Task: estimate the r²SCAN result for Ni3Pt4Zn (I4/mmm).
Answer: second-order elastic constant C11 312 GPa, second-order elastic constant C12 176 GPa, second-order elastic constant C13 183 GPa, second-order elastic constant C33 267 GPa, second-order elastic constant C44 113 GPa and second-order elastic constant C66 122 GPa

Q: What does r²SCAN give for Mn₆AlP₄ (manganese aluminum phosphide) (P-6m2)?
A: The second-order elastic constant C11 is 242 GPa, the second-order elastic constant C12 is 76.3 GPa, the second-order elastic constant C13 is 55.1 GPa, the second-order elastic constant C33 is 181 GPa and the second-order elastic constant C44 is 60.0 GPa.